Simulation summary

La2PdIrIn4 (Amm2) / optB88-vdW / formation energy: -0.59 eV/atom
intermetallic Y$_2$AgCu (P4/mmm) / r2SCAN meta-GGA / resistivity from phonons at 300 K (in the basal plane): 19.76 μΩ cm / resistivity from phonons at 300 K (along c): 20.00 μΩ cm / electron-phonon coupling constant λ: 0.398 / electrons' mean free path at 300 K: 6.407 nm
CdSbP (C2), +1.5% [100] uniaxial strain, lateral dimensions fixed / HSE06 hybrid DFT / calculated smallest direct gap: 1.349 eV / energy relative to the unstrained cell: 1.426 meV/atom / uniaxial stress, positive in tension: 1.126 GPa
PbCd$_3$Se$_2$S$_2$ (C2), under +3% shear between [001] and [010] / r2SCAN meta-GGA / energy relative to the unstrained cell: 0.917 meV/atom / shear stress: 0.341 GPa